Computed values

According to r²SCAN on HSE06 geometries, substitutional La on the Zr site in HfZrO4 (Pc, #7) (polar orthorhombic phase, Hf and Zr in alternate (001) planes, charge +1, spin 1, about C1 symmetry, nucleus: Zr with 7 O at 2.02 to 2.28 Å, 7.23 Å from the atom with the most spin) (remark: a lower, rearranged state exists; the defect's images may have set the spin's place; the isotropic part lacks core polarization; in a test radical the isotropic part was over 25% off the all-electron value) has a b(⁹¹Zr) (axial hf coupling, A∥ = a + 2b) of -0.42 MHz.
At the HSE06 level, V_As near the Al0.25Ga0.75As/GaAs(001) interface, with the Al0.25Ga0.75As pseudomorphic (7.8 Å into Al0.25Ga0.75As from interface 2, local environment 1 Al + 3 Ga) (remark: one site in one model; a metastable level; this method missed its lab check; includes rebonding) shows a vertical transition level relative to the valence band maximum of GaAs, q = 0 → -1 of 0.94 eV, a Franck-Condon relaxation energy in charge state -1 after the vertical transition from 0 of 0.32 eV, a vertical transition level relative to the valence band maximum of GaAs, q = -1 → 0 of 0.08 eV, a Franck-Condon relaxation energy in charge state 0 after the vertical transition from -1 of 0.54 eV and a mass-weighted distortion ΔQ (0/-1) of 12.3 amu^½ Å.
At the PBEsol on r²SCAN+rVV10 geometries level, a shorted parallel-plate capacitor made of (0001)-oriented WZ Ga0.67Sc0.33N and (111)-oriented, zirconium-terminated ZrN electrodes (8-cation-layer film, minority cations ordered in zigzag chains, rocksalt ZrN electrodes strained to the film lattice, monodomain) (remark: the same calculation in r2SCAN+rVV10 missed its lab check; an interface reacted; carriers spilled into the film in r2SCAN+rVV10, so barriers and fields reflect a pinned band edge, not the interface; includes any change in the interface's bonding) shows an electron barrier change ΔΦ_n upon polarization switching (away from the electrode minus toward it) of -1.18 eV.
According to ωB97M-V//ωB97X-D3(BJ), gaseous PtF(acac) (name: (acetylacetonato)fluoroplatinum) has a Pt 5d weight in the excess-electron MO of the relaxed anion of 48 %, a Pt 6s weight in the excess-electron MO of the relaxed anion of 27 %, an O 2p weight in the excess-electron MO of the relaxed anion of 14 % and a r_rms of the extra electron's orbital in the relaxed anion of 1.7 Å.
According to LAK on r²SCAN geometries, a Zn atom (bonded to 4 O; to 5 O without the defect; 3.79 Å from the defect) at interstitial H (charge -1; as a hydroxyl; nearest metals Zn at 2.5 Å, Zn at 2.5 Å, Zn at 2.5 Å, Zn at 2.6 Å and Zn at 3.1 Å) in non-crystalline In-Zn oxide of metal composition In:Zn = 1:5 (remark: such values missed their lab check; a learned potential made the glass; it may ionize in a larger cell; metals trap two of the electrons, and in HSE06 such forms are almost never as stable as charge +1) has a zinc-67 quadrupolar coupling C_Q of -22.8 MHz.
At the HSE06-D3(BJ)//r²SCAN+rVV10 with a CCSD(T) cluster correction level, the etch step (*Ge)GeH2F → *GeF + GeH2(g) (GeH2 leaving) on Ge(111) with a single hydrogen atom chemisorbed on each first-layer germanium atom (lateral cell size: 1.25 nm²) (remark: r2SCAN+rVV10 missed its lab check on desorption) shows a ΔE_rxn (to separated products) of 2.35 eV.
According to r²SCAN ΔSCF, an added Al atom (bonded to 1 O at 1.84 Å and 4 N at 2.03 to 2.12 Å; 0.4 Å outside the electrode's outer plane) at Al on Ti's site (0.4 Å outside the electrode's outer plane) in a stack of (010)-oriented monoclinic HfO2 between two (001)-oriented TiN electrodes (remark: atoms' shifts narrowly missed their lab check; one small model of the interface; the stack has a lower, rebuilt form; the oxide's binding energies are probably too high) has an Al 2p CEBE (zero at E_F, scale calibrated to one measured line) of 74.74 eV.
According to HSE06, substitutional O on the P site complexed with substitutional Te on the P site in GaP (charge +1, spin 1/2, about C1 symmetry, nucleus: Te with 4 Ga at 2.63 to 2.67 Å, part of the defect, 4.43 Å from the atom with the most spin) (remark: this charge is never the stable one) has a local spin population from Voronoi analysis of 0.010 electrons, a spin-up minus spin-down p occupation in the atom's PAW sphere of 0.004 electrons and a d contribution to the site's PAW-sphere spin magnetisation of 0.002 electrons.
At the r²SCAN on HSE06 geometries level, substitutional Ni on the Si site in 3C-SiC (F-43m, #216) (3C polytype, charge 0, spin 1, about Cs symmetry, nucleus: C with 4 Si at 1.88 to 1.89 Å, 4.76 Å from the atom with the most spin, mean of 2 alike) (remark: in a test radical the isotropic part was over 25% off the all-electron value) shows a ¹³C Fermi contact term a of 6.24 MHz and a ¹³C anisotropic hyperfine parameter b (A∥ = a + 2b) of 1.20 MHz.
According to rev-vdW-DF2, pseudomorphic Pt on bare cubic TaN(100) (remark: the same calculation in r2SCAN+rVV10 missed its lab check on wetting; depends on the slab's thickness, as the crystal is unstable; a layer relaxed to another structure in this method; includes a change of the substrate itself; a soft, vacancy-free slab, unlike the real crystal) has an energy cost per atom of growing monolayer 2 from strain-free bulk metal of 0.49 eV.
According to RPBE, a single copper atom on the (100) face of silver (remark: the same calculation in r2SCAN+rVV10 missed its lab check on metal adatoms) has an adsorption energy referenced to the isolated gas-phase atom (negative if bound) of -2.191 eV.
According to harmonic transition-state theory on RPBE//rev-vdW-DF2, the reaction TaHCp2* → TaCp2* + H* on N-terminated ε-TaN(10-11) has a common logarithm of the rate constant of the back reaction in s⁻¹ per site, at 300 °C and unit coverages of 5.8.
According to r2SCAN, GaAlAs2 (P-4m2) with Si on 12.5% of the Al sites (1.4×10²¹ cm⁻³) (ordered alloy, periodic array of neutral dopants, at the undoped r2SCAN lattice, no spin-orbit coupling) (remark: not checked against measurements) has an ε_F − ε_c for rigid undoped-host bands at matched electron concentration of 0.552 eV and a D(E_F) for rigid bands of the pure host at matched electron density of 7.2e+21 per eV per cm³.
At the PBE0-D3(BJ)//ωB97X-D3(BJ) level, the gas-phase dissociative electron attachment e⁻ + Ni(OH)(hfac) → Ni(OH) + hfac⁻ (hfac: hexafluoroacetylacetonato) (remark: not checked against measurements) shows an E_th (thermochemical, 0 K) of 0.42 eV.
At the LAK on r²SCAN geometries level, an O atom (bonded to 1 In, 1 Ga and 2 Zn; 3.54 Å from the defect) at interstitial H (charge -1; as H on metal; nearest metals Zn at 1.6 Å, Zn at 1.7 Å, Ga at 2.5 Å, Zn at 2.5 Å and Ga at 3.0 Å) in amorphous In-Ga-Zn oxide (In:Ga:Zn = 2:1:3) (remark: such values missed their lab check; a learned potential made the glass; usually not the lowest form at this charge; the sign means little, as η is near 1) shows a nuclear quadrupole coupling constant C_Q of ¹⁷O of -2.27 MHz.
According to r2SCAN, B bound to the V vacancy in VSi2 (P6_222, #180) (boron with 4 Si and 3 V in its coordination shell) (remark: not checked against measurements) has a binding energy of interstitial boron to the vacancy excluding ZPE (positive for attraction) of 0.46 eV and an E_b of interstitial B to the vacancy (with ZPE, E_b > 0 for attraction) of 0.45 eV.
At the DD-PBE0 on HSE06 geometries level, substitutional Be on the B site complexed with interstitial H in zinc-blende BN (charge -1, spin 1/2, about C3v symmetry, nucleus: N with 4 B at 1.55 to 1.59 Å, 1.89 Å from the atom with the most spin, mean of 3 alike) (remark: this charge is never the stable one) shows an a_iso(¹⁴N) of 19.7 MHz, a ¹⁴N dipolar HFCC A_dip (A∥ = A_iso + 2A_dip) of 2.22 MHz, a ¹⁴N nuclear quadrupole coupling constant of 0.11 MHz and a local spin population from Voronoi analysis of 0.039 electrons.
At the r²SCAN with a full core hole level, an O atom (neighbours Zn at 1.87 Å (which has 4 O), Zn at 1.99 Å (4 O), Zn at 2.00 Å (4 O), Zn at 2.28 Å (5 O)) in non-crystalline Ga-Zn oxide of metal composition Ga:Zn = 1:1 (no defects, quench #4, broadening = 1 eV, energy calibrated to expt. ZnO peak) (remark: such values missed their lab check; a learned potential made the glass) shows an onset energy of the oxygen K-edge NEXAFS spectrum at the 0.25 Mb level of 531.77 eV, a center of mass of the O K-edge XAS spectrum between 528 and 548 eV of 538.27 eV, an energy of the 1st of 2 peaks in the oxygen K-edge X-ray absorption spectrum of 533.8 eV and an O K-edge absorption peak energy (2nd of 2 peaks) of 535.9 eV.
At the optB88-vdW//rev-vdW-DF2 level, the reaction Al(CH3CH(CH2)CH3)(dmap)* → Al(dmap)* + CH3CH(CH2)CH3* on Al/Cu-terminated θ-CuAl2(101) (dmap: 1-dimethylamino-2-propoxide) (remark: the same calculation in rev-vdW-DF2 missed its lab check) shows an E_TS − E_IS, with the adsorbed reactant as initial state of 0.97 eV.
According to DD-r²SCAN, substitutional W on the Hf site complexed with a Hf vacancy in monoclinic HfO2 (total magnetization (μB): 2 for q = +2, 1 for q = +1) (remark: the same atoms are lower as another defect; the pair isn't bound at some charges; from an extrapolated curve; such barriers missed their lab check, and real ones can be far lower) has an electron capture barrier E_b (classical, CCD, initial charge state q = +2) of 1.87 eV.
At the harmonic transition-state theory on rev-vdW-DF2 level, H2* → 2 H* on Al-terminated Al3Ta(110) with 8.6 Cl atoms per nm² preadsorbed (periodic surface cell of 1.4 square nanometres) (remark: this method missed its lab check on clean surfaces' barriers; the surface itself rearranges; the layer has a lower arrangement that the search missed; may include a further rebuilding of the surface; the saddle is mainly another motion than the bond's breaking) shows a log10(k_f/s⁻¹) at 200 °C of 2.4, a log10(k_f/s⁻¹) at 300 °C of 3.9 and a log10(k_f/s⁻¹) at 400 °C of 4.9.
According to TASK, a regular Si-Si bond with added H and OH near the interface of Si4O5N2 on Si(001) (0.1 Å into the amorphous Si4O5N2 from interface 2) (remark: one site in one model; one charge is only metastable; a lower structure may be missing; its depth differs with its charge; the same calculation in HSE06 missed its lab check) has a trap energy E_T − E_V for the +2/+1 transition, referenced to the Si valence band of -0.14 eV, a trap energy E_T − E_V for the +2/0 transition, referenced to the Si valence band of -0.83 eV and a trap energy E_T − E_V for the +1/0 transition, referenced to the Si valence band of -1.52 eV.
At the optB86b-vdW on r²SCAN geometries level, substitutional Sc on the Mo site in MoP (P-6m2, #187) (remark: not checked against measurements) shows a solution energy of Sc relative to bulk Sc and bulk Mo of -0.70 eV.
At the r²SCAN ΔSCF on r²SCAN+rVV10 geometries level, a Si atom (bonded to 3 O and C) of intact adsorbed SiMe(OMe)3 on bare Cu(111) slab (adsorbate coverage of 1.14 per nm²) (remark: not checked against measurements) shows an initial-state part of the Si 2p3/2 shift (relative to Si bonded to 3 O and C in gaseous SiMe(OMe)3, after adding the adsorbate-free surface's work function) of 1.95 eV.
At the rev-vdW-DF2 level, a bilayer of ZrSSe (S-Zr-Se from the bottom) on HfSe2 in AbC AbC stacking (sites lettered from the bottom, anions in capitals, strained to a common lattice) (remark: not checked against measurements) shows an electrostatic potential step Δφ across the slab (vacuum above minus below) of -55.6 mV, an interlayer shear mode frequency in the rigid-layer approximation of 17.0 cm⁻¹ and a rigid-layer breathing mode frequency of 33.1 cm⁻¹.
At the r2SCAN level, interstitial C in MgZnO2 (Pmc2_1, #26) (alloy with ordered site occupancies) shows a Bader charge of the C atom in charge state +4 of 2.31 e, a Bader charge of the C atom in charge state +2 of 1.21 e, a Bader charge of the C atom in charge state +1 of 0.54 e and a Bader charge of the C atom in charge state 0 of -0.09 e.
At the PBEsol on rescaled r²SCAN geometries level, S trapped at a vacancy of Ru in RuO2 (P42/mnm) (remark: not checked against measurements; run without spin, though r2SCAN would give the crystal moments) shows a base-10 logarithm of the number of vacancies per host atom needed to bind half of the sulfur atoms at 100 °C of -62.4, a base-10 logarithm of the number of vacancies per host atom needed to bind half of the sulfur atoms at 400 °C of -34.9 and a base-10 logarithm of the number of vacancies per host atom needed to bind half of the sulfur atoms at 800 °C of -22.2.
According to LAK on r²SCAN geometries, an O atom (bonded to 4 Zn; 3.35 Å from the defect) at an O vacancy holding two H (charge 0; as two H on metals; the missing O was bonded to 1 In and 3 Zn; nearest metals Zn at 1.8 Å, In at 1.8 Å, Zn at 2.2 Å, Zn at 2.7 Å and In at 3.2 Å) in non-crystalline In-Zn oxide of metal composition In:Zn = 1:2 (remark: such values missed their lab check; a learned potential made the glass) has a nuclear quadrupole coupling constant C_Q of ¹⁷O of 1.54 MHz.
At the r²SCAN on HSE06 geometries level, the nitrogen–vacancy centre in cubic diamond (C) (charge 0, spin 1/2, about Cs symmetry, nucleus: N with 3 C at 1.47 to 1.48 Å, part of the defect, 2.74 Å from the atom with the most spin) (remark: may be spin-contaminated; in a test radical the isotropic part was over 25% off the all-electron value) shows an a_iso(¹⁴N) of 8.10 MHz and a ¹⁴N dipolar HFCC A_dip (A∥ = A_iso + 2A_dip) of 1.78 MHz.
According to CCSD(T)//ωB97X-D3(BJ), the gas-phase dissociative electron attachment e⁻ + Se(NH2)(OtBu) → Se(OtBu) + NH2⁻ (remark: not checked against measurements) has an E_th (thermochemical, 0 K) of 1.84 eV.
At the PBEsol level, the band of the O-H stretch of hydrogen-bonded OH bonded to Si (one mode per cell) at the reacting site after the step O-HfBr3* + H2S → O-HfBr2(SH)* + HBr (earlier: HfBr4 binds at O-H and loses Br as HBr) on α-cristobalite SiO2(101) with a single-silanol density of 4.9 nm⁻² (slab model with a cell area of 1.6 nm²) (remark: the product may have lower forms) shows a ⟨d⟩ of the stretching bonds of 0.999 Å.
At the HSE06-D3(BJ)//r²SCAN+rVV10 with a ωB97M-V cluster correction level, the etch step (*Si)3Si(OH) + H2O(g) + NH3(g) → (*Si)2Si(OH)2 + *SiH + NH3(g) (H2O breaking the Si-Si back bond, with NH3 as the proton's relay) on Si(111) with a single hydrogen atom chemisorbed on each first-layer silicon atom (lateral cell size: 1.15 nm²) (remark: not checked against measurements) shows a combined adsorption energy E_ads of both molecules in the pre-reaction complex (negative if favourable) of -0.89 eV, an E(separated products) − E(separated reactants) of -0.23 eV, a ΔE (separated reactants → adsorbed products) of -0.41 eV and an energy required to desorb the volatile reaction product of 0.18 eV.